With DD-RSH-CAM, we obtain for Nb on Zn's site in MgZn7Se8 (F-43m) (an ordered alloy, on the 4b site with 4 Se neighbours at a mean 2.47 Å) a lowest stable charge state of 0.00 e.
Calculations on Pd_i in boron carbide (B4C) (Cm, #8) with HSE (remark: a lower state may be missing; this method missed its lab check) yield a lowest stable charge state of -2 e.
Calculations on Pd_Sb in tellurantimony (antimony(III) telluride) with r2SCAN+rVV10 with HSE06 band edges (remark: a charge may not be stable; a lower state may be missing; a further charge may be stable; this method missed its lab check) yield a lowest stable charge state of -3 e.
With HSE, we obtain for W_i in tellurium-I (remark: a lower state may be missing; a further charge may be stable; this method missed its lab check) a lowest stable charge state of 0.00 e.
Calculations on Si_i in normal spinel magnesium aluminum oxide with HSE (remark: a lower state may be missing; this method missed its lab check) yield a lowest stable charge state of -2 e.
With DD-RSH-CAM, we obtain for Ta_Zn in ordered Mg0.5Zn0.5Se (P-4m2, #115) (an ordered alloy) (remark: a charge may not be stable) a lowest stable charge state of -1 e.
With r2SCAN with HSE06 band edges, we obtain for Pd on Zr's site in HfZrO4 (P21) (an ordered alloy) (remark: a further charge may be stable) a lowest stable charge state of -4 e.
Calculations on Fe_Si in silicon carbodiimide nitride (Si2CN4) (Aea2, #41) with DD-RSH-CAM (remark: this method missed its lab check) yield a lowest stable charge state of -2 e.
Calculations on Pt on Zn's site in MgZnO2 (Pmc21) (an ordered alloy) with r2SCAN with HSE06 band edges (remark: a charge may not be stable) yield a lowest stable charge state of -2 e.
Calculations on O on Te's site in Mg3CdTe4 (P-43m) (an ordered alloy) with DD-RSH-CAM yield a lowest stable charge state of -2 e.
Calculations on Mg_Si in ordered Ge0.25Si0.75 (P-4m2, #115) (an ordered alloy, on the 2g site with 2 Si + 2 Ge neighbours at a mean 2.38 Å) with HSE (remark: a charge may not be stable; a further charge may be stable; this method missed its lab check) yield a lowest stable charge state of -2 e.
With r2SCAN+rVV10 with HSE06 band edges, we obtain for Ni on Al's site in Al4Sb3As (P-43m) (an ordered alloy) (remark: a further charge may be stable; this method missed its lab check) a lowest stable charge state of -1 e.
With r2SCAN with HSE06 band edges, we obtain for Cr_Al in ordered In0.25Al0.75P (P-43m, #215) (an ordered alloy) (remark: a charge may not be stable; this method missed its lab check) a lowest stable charge state of -2 e.
With HSE, we obtain for Ru_i in zinc blende ZnS (F-43m, #216) (remark: a lower state may be missing; a charge may not be stable; this method missed its lab check) a lowest stable charge state of -1 e.
Calculations on B_i in cristobalite-like germanium diselenide (I-42d, #122) with HSE (remark: a lower state may be missing; a further charge may be stable; this method missed its lab check) yield a lowest stable charge state of -3 e.
With DD-RSH-CAM, we obtain for interstitial Cl in ZrO2 (Pca21) (remark: a lower state may be missing; a further charge may be stable; the carriers may be the host's own; a charge may not be stable; this method missed its lab check) a lowest stable charge state of -4 e.